crystal	symmetry	theory	result
Zr4PtN2	Cmcm	DFT-r2SCAN	electric field gradient Vzz at N 0.39 ×10²¹ V/m²; EFG asymmetry (N) 0.36; N quadrupolar coupling constant CQ (absolute value) 0.194 MHz; highest zero-field quadrupole resonance frequency of the N nuclei 0.163 MHz
Fe3Co7	C2/m	DFT-r2SCAN	resistivity–mean free path product along the worst axis 7.80 ×10⁻¹⁶ Ω m²; spin polarization P of the electric current 64 %
Cl2NbS4Tl5	Amm2, no. 38	r2SCAN+SOC	valence-band spin-splitting energy 2 meV; spin-splitting parameter α of the valence band 0.07 eV Å; conduction-band spin splitting 230 meV; linear spin-splitting coefficient of the conduction band 1.1 eV Å
Al2PdPtSr	P4/nmm, no. 129	DFT-r2SCAN	average Bader volume of Sr 17.9 Å3; average Bader volume of Pd 26.5 Å3; average Bader volume of Pt 37.1 Å3; average Bader volume of Al 8.8 Å3